First-principles data

GGA-PBEsol run on carobbiite (KF), (001) surface, slab thickness = 16.3 Å finished: surface energy σ = 0.26 J m⁻²
optB86b-vdW run on Mo3TaSe8, nanosheet finished: electronic density of states near the Fermi level (within about 0.4 eV) = 0.358 states/eV per atom
vdW-DF-C09 run on RbInS2 [I-42d], (110) surface, 7.8 Å film finished: ionization potential = 4.63 eV
r2SCAN+rVV10 run on monoclinic Re2W2S4Te3Se [Pm, no. 6] (remark: doubtful: it includes the strain energy of another functional's geometry) finished: ΔHf = -0.34 eV atom⁻¹
HSE run on ZnGeN2 [P3m1] finished: calculated minimum direct band gap = 0.287 eV [experiment: ZnGeN2 (Pna21): band gap 3.4 eV (vapor-liquid-solid grown, photoluminescence)]
GGA-PBE run on L1₀-ordered AuAg(110), slab thickness = 10.3 Å finished: electronic density of states near the Fermi level (within about 0.2 eV) = 0.254 states/eV per atom
GGA-PBEsol run on orthorhombic SnGe [Pmma, no. 51], point defect In_Sn, 6.25% In doping finished: electronic density of states near the Fermi level (within about 0.4 eV) = 0.153 states/eV per atom
GGA-PBE run on ZrTi3Si4 [Pm], neutral Ti vacancy (site 2 of 3), 32-atom cell finished: average displacement of first-nearest-neighbor atoms away from the defect site = -0.093 Å, displacement d_max of the most displaced host atom = 0.136 Å
GGA-PBEsol run on monoclinic NbTaAl2O8 [Cm, no. 8], neutral point defect Vac_O (site 4 of 8), 36 atoms per supercell finished: calculated largest gap near EF = 2.573 eV, calculated ε(lowest unoccupied) − ε(highest occupied) = 0.897 eV
HSE06@PBE run on Sb2Ge3O9 [P63/m], sheet, 1 layer finished: ionization potential = 7.34 eV
GGA-PBE run on cubic Cu6PtPd [Fm-3m, no. 225] finished: mean atomic volume = 12.9 Å³/atom
r2SCAN+D3(BJ)-ATM run on orthorhombic Si2GeN4 [Imma, no. 74], neutral point defect Vac_Si (6-fold site), 28 atoms per supercell, pure elements as reference finished: ΔEf = 9.17 eV